Simulation summary

- Sc3Si (P42/n), (101) surface: r²SCAN E_surf 1.31 J m⁻²
- AgHg2GaSe4 (I-4), (001) surface: r2SCAN+rVV10 E_surf 0.48 J m⁻²